According to RPBE ΔSCF on r2SCAN+rVV10 geometries, a surface Mo atom (bonded to 10 Mo, and to 2 C of the adsorbate; level with the adsorbate-free surface's top heavy atom; one of 2 alike) beside intact adsorbed 3-hexyne on pristine molybdenum (110) substrate (at a coverage of 0.89/nm²) (remark: its lab check passed, but had no case like this) has a core-level Mo 3d5/2 binding energy (from the Fermi level, calibrated to one measured line) of 227.83 eV and a core-level Mo 3d5/2 binding-energy shift (relative to the substrate's own line) of -0.06 eV.